Simulation summary

Formula  Symmetry  Functional  Calculated bandgap energy [eV]
CdIBr  R3m, no. 160  r2SCAN+rVV10  2.67
CuSbS3  R-3, no. 148  an optimally tuned hybrid with spin-orbit coupling  0.78